1. NpAsTe [P4/nmm], (100) surface plane, slab thickness = 10.1 Å: DFT-PBEsol work function 4.04 eV
2. Zn2AgSc [F-43m], (110) surface plane, slab thickness = 11.3 Å: DFT-PBEsol work function 4.05 eV
3. Pd4As [P-421c], (001) surface plane, slab thickness = 11.3 Å: hybrid DFT (HSE06) work function 4.80 eV
4. Ir6Ta7 [R-3m], (10-11) surface plane, slab thickness = 8.9 Å: hybrid DFT (HSE06) work function 4.49 eV